DFT results

Formula, System, Functional, Remark, Result
amorphous InGaZnO4 with 6.9 OH per nm², "tetrakis(ethylmethylamido)hafnium adsorbed, 2.33 nm² cell, gas at 10 Pa", transition-state theory on rev-vdW-DF2//r2SCAN+rVV10, not checked against measurements; includes a rearrangement of the surface; one patch of a glass that a learned potential made; the adsorbed molecule has a nearly broken bond; the slab has a lower form, "lg θeq for molecular adsorption at 250 °C, with no reactions considered 0.0"
bare TiN(100) surface, "reaction [C5H7O2]* + HfCl4 → Cl* + [C5H7O2]HfCl3* at a full inhibitor layer of acetylacetone (enol) (bound by Hacac → C5H7O2* + ½ H2; 3.4 per nm²), less one molecule per cell,, A = 1.78 nm², P = 10 Pa", transition-state theory on rev-vdW-DF2//r2SCAN+rVV10, "not checked against measurements; from a constrained structure, not a true saddle; the top may be a constrained point on the way into the layer; with estimated vibrations", "log10 k_fwd (k_fwd in s⁻¹, adsorbed reactant) at 250 °C 12.3"
amorphous HfO₂ film surface with an areal OH density of 6.7/nm², "reaction Hf(NMe2)4 → HfC8H24N4(H)* (in which the surface's O-H bond parts, with what it took from the surface in brackets; Hf(NMe2)4 = tetrakis(dimethylamido)hafnium) at a full inhibitor layer of butanoic acid (bound by nPrCOOH + OH* → C4H7O2* + H2O; 5.0 per nm²), A = 1.19 nm², P = 10 Pa", transition-state theory on r2SCAN+rVV10, "not checked against measurements; a higher saddle may lie on the way; a product has no bond to the surface, and might desorb; a surface atom is drawn up, over an unknown barrier; an unconfirmed saddle; one patch of a glass that a learned potential made; the product can fall back, so it assumes a further step that takes 1 s; with estimated vibrations", "log10(net TOF / s⁻¹) at 150 °C, without competing reactions -50.8; log10(net TOF / s⁻¹) at 250 °C, without competing reactions -45.1; log10(net TOF / s⁻¹) at 350 °C, without competing reactions -41.2"
bare Pt(111), "reaction C2H3O2* → CH3* + CO2 at a full inhibitor layer of acetic acid (bound by AcOH → C2H3O2* + ½ H2; 7.2 per nm²), 1.67 nm² cell", r2SCAN+rVV10, this method missed its lab check on layers' densities and losses, ΔEr (products adsorbed on the surface) 0.39 eV; ΔE_rxn (separated products) 0.66 eV; desorption energy E_des of the gas-phase product 0.26 eV
hydroxylated rutile SnO₂(110) with terminal and bridging OH at 4.7 and 4.7 per nm² respectively, "reaction O-H* + MoCl5 → O-MoCl4* + HCl at a full inhibitor layer of (dimethylamino)trimethylsilane (bound by SiMe3(NMe2) + H* → SiC3H9* + C2H7N; 2.3 per nm²), less one molecule per cell,, 1.29 nm² supercell", r2SCAN+rVV10, sensitive to the slab's thickness, transition-state H–Cl distance (reacting atoms) 1.52 angstrom; transition-state Mo–O distance (reacting atoms) 1.87 angstrom; transition-state O–H distance (reacting atoms) 1.26 angstrom; transition-state Mo–Cl distance (reacting atoms) 2.66 angstrom
"amorphous SiO₂ with a methylated surface, used as a model of SiOCH, having 2.8 Si-CH₃ and 1.4 OH per square nanometer", "reaction O-H* + AlH3(NMe3) → O-AlH2(NMe3)* + H2 (AlH3(NMe3) = trihydrido(trimethylamine)aluminium) at a full inhibitor layer of (dimethylamino)trimethylsilane (bound by SiMe3(NMe2) + H* → SiC3H9* + C2H7N; 0.7 per nm²), 1.45 nm² supercell", r2SCAN+rVV10, one patch of a glass that a learned potential made; the slab may have a lower form, interatomic distance of the reacting H–H pair in the TS geometry 1.03 angstrom; transition-state Al–O distance (reacting atoms) 2.03 angstrom; transition-state O–H distance (reacting atoms) 1.21 angstrom; transition-state Al–H distance (reacting atoms) 1.77 angstrom
clean molybdenum (110) surface, "MoF6 adsorbed on a full inhibitor layer of butanethiol (bound by BuSH → C4H9S* + ½ H2; 5.9 per nm²), 1.54 nm² supercell", transition-state theory on rev-vdW-DF2//r2SCAN+rVV10, "not checked against measurements; each molecule is taken to wait as the bound ion; the adsorbed precursor is ionized, so this holds only at about one per cell; with estimated vibrations", kB T² d ln k_des/dT for molecular desorption at 400 °C 1.13 eV; log10 of the molecular desorption rate constant in s⁻¹ at 250 °C 4.4; log10 of the molecular desorption rate constant in s⁻¹ at 400 °C 6.9; log10 of the molecular desorption rate constant in s⁻¹ at 550 °C 8.4
"clean NiSi(010) (Pnma setting, b the shortest axis)", "tetrakis(ethylmethylamido)hafnium adsorbed, A = 2.26 nm², P = 10 Pa", transition-state theory on rev-vdW-DF2//r2SCAN+rVV10, not checked against measurements; the slab has a lower form, "lg θeq for molecular adsorption at 250 °C, with no reactions considered 0.0"
amorphous Al₂O₃ film surface with an areal OH density of 7.2/nm², "MoCl5 adsorbed on a full inhibitor layer of FC6H4NH2 (bound by FC6H4NH2 + OH* → C6H5NF* + H2O; 3.6 per nm²), less one molecule per cell,, 1.11 nm² supercell", transition-state theory on HSE06-D3(BJ)//r2SCAN+rVV10, not checked against measurements; one patch of a glass that a learned potential made; the slab has a lower form; with estimated vibrations, kB T² d ln k_des/dT for molecular desorption at 400 °C 1.66 eV; log10 of the molecular desorption rate constant in s⁻¹ at 250 °C 3.1; log10 of the molecular desorption rate constant in s⁻¹ at 400 °C 6.7; log10 of the molecular desorption rate constant in s⁻¹ at 550 °C 8.9
clean tungsten (110) surface, "reaction Hf(NMe2)4 → C8H23HfN4* + H* (by C-H scission; Hf(NMe2)4 = tetrakis(dimethylamido)hafnium) at a full inhibitor layer of aniline (bound by aniline → C6H6N* + ½ H2; 2.7 per nm²), 1.48 nm² supercell", r2SCAN+rVV10, "not checked against measurements; an unconfirmed saddle; the inhibitors move aside, over an unknown barrier", "ΔE‡ relative to the separated reactants 0.03 eV; activation energy Ea referenced to the adsorbed state 1.00 eV; inhibitor-induced shift in transition-state energy (inhibited minus uninhibited surface, each at its best site) 3.65 eV"
product state of O-H* + Ru(EtCp)(dmpd) → O-Ru(EtCp)* + Hdmpd on a-Ta₂O₅ at 4.7 OH nm⁻², "reaction Ru(EtCp)* + H2 → RuH* + EtCpH, 1.27 nm² supercell", HSE06-D3(BJ)//r2SCAN+rVV10, "not checked against measurements; from a constrained structure, not a true saddle; one patch of a glass that a learned potential made; the precursor's own reaction is doubtful; the slab has a lower form", ΔE‡ relative to the separated reactants 0.32 eV
Ru(0001) surface covered by disordered RuO₂ with 3.8 OH/nm² (Ru native-oxide model), "reaction Ru(chd)(CO)3 → Ru(chd)(CO)2* + CO (Ru(chd)(CO)3 = tricarbonyl(1,3-cyclohexadiene)ruthenium), 1.57 nm² supercell", r2SCAN+rVV10, a structure isn't fully relaxed; one patch of a glass that a learned potential made; other bonds change too, QTAIM charge of the reacting O atom at the transition state -0.86 e; QTAIM charge of the reacting Ru atom at the transition state 0.92 e; QTAIM charge of the reacting C atom at the transition state 1.19 e
"amorphous MoO₃ slab with a surface OH density of 4.1 per nm², modeling the native oxide on molybdenum", "reaction [C4H9O3P]H* + Ru(EtCp)2 → [C4H9O3P]Ru(EtCp)* + EtCpH (Ru(EtCp)2 = bis(ethylcyclopentadienyl)ruthenium) at a full inhibitor layer of butylphosphonic acid (bound by BuPO3H2 + OH* → PC4H10O3* + H2O; 3.4 per nm²), 1.46 nm² supercell", HSE06-D3(BJ)//r2SCAN+rVV10, "not checked against measurements; its electronic state is in doubt; may be too low, as electrons probably enter the slab's coarsely sampled conduction band; one patch of a glass that a learned potential made", "ΔE‡ relative to the separated reactants 2.06 eV; activation energy Ea referenced to the adsorbed state 2.68 eV; overall reaction energy, separated reactants to separated products 2.60 eV"
"Si0.5Ge0.5(100), with OH on each dimer's Si and H on its Ge, on alternate sides of the row", "HfCl4 adsorbed, 1.22 nm² cell", r2SCAN+rVV10, not checked against measurements; one random arrangement of the alloy, "molecular adsorption energy, E(surface + molecule) − E(surface) − E(molecule) -1.21 eV"
"bare WC(0001), ending in W", "reaction [C6H5N]H* + Hf(NMe2)4 → [C6H5N]Hf(NMe2)3* + HNMe2 (Hf(NMe2)4 = tetrakis(dimethylamido)hafnium) at a full inhibitor layer of aniline (bound by aniline → C6H6N* + ½ H2; 3.4 per nm²), 0.88 nm² cell, gas at 10 Pa", transition-state theory on r2SCAN+rVV10, not checked against measurements; crowded by its periodic images; the layer has a lower form; with estimated vibrations, "Arrhenius Ea of the reaction from the adsorbed state at 250 °C 0.32 eV; log10 of the first-order pre-exponential factor for reaction of the adsorbed species in s⁻¹ at 250 °C 8.3; log10 k_fwd (k_fwd in s⁻¹, adsorbed reactant) at 250 °C 5.3"
clean copper (111) surface, "reaction [C4H9S]* + Ru(EtCp)(NC4H4) → EtCp* + [C4H9S]Ru(NC4H4) (Ru(EtCp)(NC4H4) = (ethylcyclopentadienyl)(pyrrolyl)ruthenium) at a full inhibitor layer of butanethiol (bound by BuSH → C4H9S* + ½ H2; 6.1 per nm²), A = 1.48 nm², P = 10 Pa", transition-state theory on rev-vdW-DF2//r2SCAN+rVV10, "not checked against measurements; a structure isn't fully relaxed; a surface atom is drawn up, over an unknown barrier; an inhibitor lifts off the surface, over an unknown barrier; from a constrained structure, not a true saddle; the final products' energy is unknown; with estimated vibrations", "log10(net TOF / s⁻¹) at 150 °C, without competing reactions -49.7; log10(net TOF / s⁻¹) at 250 °C, without competing reactions -40.3; log10(net TOF / s⁻¹) at 350 °C, without competing reactions -33.9"
clean cobalt (0001) surface, "reaction C2H5O* + H2O → EtOH + OH* at a full inhibitor layer of ethanol (bound by EtOH → C2H5O* + ½ H2; 5.4 per nm²), 1.47 nm² supercell", optB88-vdW//r2SCAN+rVV10, r2SCAN+rVV10 missed its lab check on layers' densities and losses; the top comes before the co-reactant splits, ΔE‡ relative to the separated reactants 0.21 eV
"β-Si3N4(0001) with 6.0 OH and 6.0 NH per nm², carrying the product of O-H* + RuCp2 → O-Ru(C5H5)* + CpH", "reaction Ru(C5H5)* + H2 → RuH(C5H5)* + H* (with that H on an atom that held the fragment), A = 1.50 nm², P = 10 Pa", transition-state theory on r2SCAN+rVV10, "not checked against measurements; a higher saddle may lie on the way; an unconfirmed saddle; from a constrained structure, not a true saddle; the product can fall back, so it assumes a further step that takes 1 s; the slab has a lower form", "log10(net TOF / s⁻¹) at 150 °C, without competing reactions -10.4; log10(net TOF / s⁻¹) at 250 °C, without competing reactions -10.6; log10(net TOF / s⁻¹) at 350 °C, without competing reactions -10.7; log10(net TOF / s⁻¹) at 450 °C, without competing reactions -10.7"
bare NiAl(110) surface, "reaction [C4H9S]* + MoO2Cl2 → Cl* + [C4H9S]MoO2Cl at a full inhibitor layer of butanethiol (bound by BuSH → C4H9S* + ½ H2; 6.5 per nm²), A = 0.92 nm², P = 10 Pa", transition-state theory on rev-vdW-DF2//r2SCAN+rVV10, "not checked against measurements; a lower path may exist; an inhibitor lifts off the surface, over an unknown barrier; from a constrained structure, not a true saddle; includes a rearrangement of the surface; the top may be a constrained point on the way into the layer; with estimated vibrations", "log10 k_fwd (k_fwd in s⁻¹, adsorbed reactant) at 400 °C -0.4; log10 of the reaction probability at 400 °C -13.8"
"AlN(0001), with NH2 on three in four of the top Al atoms and NH3 on the rest, carrying the product of N-H* + Ru(dmpd)2 → N-Ru(dmpd)* + Hdmpd", "H2 adsorbed, 1.00 nm² cell", r2SCAN+rVV10, the polar slab has an unscreened field; the precursor's own reaction is doubtful; the reference surface relaxed to a lower form, shortest H(molecule)–H(surface) distance 2.50 angstrom; net charge of the adsorbed molecule by Bader charge analysis 0.00 e
clean ruthenium (0001) surface, "reaction Ru(tmm)(CO)3 → C7H5O3Ru* + H* (by C-H scission; Ru(tmm)(CO)3 = tricarbonyl(trimethylenemethane)ruthenium) at a full inhibitor layer of hexafluoroacetylacetone (enol) (bound by Hhfac → C5HO2F6* + ½ H2; 2.5 per nm²), less one molecule per cell,, 1.57 nm² supercell", r2SCAN+rVV10, "the inhibitors move aside, over an unknown barrier", transition-state C–Ru distance (reacting atoms) 2.07 angstrom
clean iridium (111) surface, "reaction C4H9S* → C4H8 + SH* at a full inhibitor layer of butanethiol (bound by BuSH → C4H9S* + ½ H2; 5.7 per nm²), 1.59 nm² supercell", transition-state theory on r2SCAN+rVV10, this method missed its lab check on layers' densities and losses; a structure isn't fully relaxed; the loss may only thin the layer; with estimated vibrations, "log10(net TOF / s⁻¹) at 150 °C, without competing reactions -4.8; log10(net TOF / s⁻¹) at 250 °C, without competing reactions -1.4; log10(net TOF / s⁻¹) at 350 °C, without competing reactions 1.0; log10(net TOF / s⁻¹) at 450 °C, without competing reactions 2.6"
"wurtzite CoO(0001) with 5.7 bridging OH per nm² (a model of cobalt's native oxide), carrying the product of Ru(EtCp)2 → C14H17Ru* + H* (by C-H scission, and then H2O leaves to the gas, taking the surface's OH with it)", "H2 adsorbed, A = 1.40 nm², P = 10 Pa", transition-state theory on HSE06-D3(BJ)//r2SCAN+rVV10, not checked against measurements; the precursor's own reaction is doubtful, "lg θeq for molecular adsorption at 250 °C, with no reactions considered -7.2"
a-WO₃ surface (4.1 OH nm⁻²) representing the native oxide of tungsten, "reaction MoCl5 → MoCl4* + Cl* at a full inhibitor layer of 3-hexyne (bound by hexyne + H* → C6H11*; 2.7 per nm²), less one molecule per cell,, 1.46 nm² supercell", rev-vdW-DF2//r2SCAN+rVV10, not checked against measurements; one patch of a glass that a learned potential made, "ΔE‡ relative to the separated reactants 0.10 eV; activation energy Ea referenced to the adsorbed state 0.80 eV; inhibitor-induced shift in transition-state energy (inhibited minus uninhibited surface, each at its best site) 0.65 eV; reaction energy to the adsorbed products, relative to the separated reactants -0.85 eV"